Simulation summary

crystal	symmetry	functional	result	experimental value
FeCd2O4	C2/c, No. 15	r²SCAN+U	theoretical density 6.30 g/cm^3	-
NaCaSiO4H	P2_1, No. 4	r²SCAN	theoretical density 2.80 g/cm^3; energy relative to competing phases -9 meV atom⁻¹; energy of cohesion 5.32 eV per atom	-
RuPaAs2	P4/nmm, No. 129	r²SCAN	theoretical density 10.49 g/cm^3; energy relative to competing phases 30 meV atom⁻¹; energy of cohesion 5.44 eV per atom; N(E_F) 0.46 per eV per atom	-
ordered PSe0.5S0.5	C2/c, No. 15	r²SCAN+D4	theoretical density 2.89 g/cm^3; energy relative to competing phases 46 meV atom⁻¹	-
VBaCl3	P2_1/m, No. 11	r²SCAN+U+rVV10	theoretical density 3.88 g/cm^3; energy relative to competing phases 321 meV atom⁻¹	-
SnBiO2Cl	I4mm, No. 107	r²SCAN+rVV10	theoretical density 7.05 g/cm^3; energy relative to competing phases 45 meV atom⁻¹; energy of cohesion 4.07 eV per atom	-
Sn4Hf5	P6_3/mcm, No. 193	r²SCAN	theoretical density 11.69 g/cm^3; energy relative to competing phases -31 meV atom⁻¹; energy of cohesion 5.42 eV per atom; N(E_F) 0.41 per eV per atom	-
NiN2H6Br2	C2/m, No. 12	r²SCAN+rVV10	theoretical density 3.29 g/cm^3; energy relative to competing phases -21 meV atom⁻¹; energy of cohesion 3.42 eV per atom	-
PdFe2Br8	C2/m, No. 12	r²SCAN+U+rVV10	theoretical density 4.22 g/cm^3; energy relative to competing phases 67 meV atom⁻¹	-
FeTiO3	C2	r²SCAN+U	theoretical density 4.77 g/cm^3; energy relative to competing phases 45 meV atom⁻¹	FeTiO3 (ilmenite, R-3): density = 4.79 g/cm³
AlMnLi2H6	P2_1/c, No. 14	r²SCAN	theoretical density 2.41 g/cm^3; energy relative to competing phases 140 meV atom⁻¹; energy of cohesion 2.51 eV per atom	-
Ta2Te	P4/mmm, No. 123	r²SCAN+rVV10	theoretical density 12.54 g/cm^3; energy relative to competing phases 6 meV atom⁻¹; energy of cohesion 6.64 eV per atom; N(E_F) 0.51 per eV per atom	-
ThNiTe3	Cmcm, No. 63	r²SCAN	theoretical density 8.43 g/cm^3; energy relative to competing phases 50 meV atom⁻¹; energy of cohesion 4.37 eV per atom	-
sodium aurate	Cmcm, No. 63	r²SCAN	theoretical density 7.13 g/cm^3; energy relative to competing phases 42 meV atom⁻¹; energy of cohesion 3.40 eV per atom	-
FeNa2CsAs2	C2/m, No. 12	r²SCAN	theoretical density 3.92 g/cm^3; energy relative to competing phases 44 meV atom⁻¹; energy of cohesion 2.65 eV per atom	-
Ta4FeTe4	Cccm, No. 66	r²SCAN+rVV10	theoretical density 8.29 g/cm^3; energy relative to competing phases 16 meV atom⁻¹; energy of cohesion 5.73 eV per atom; N(E_F) 0.24 per eV per atom	-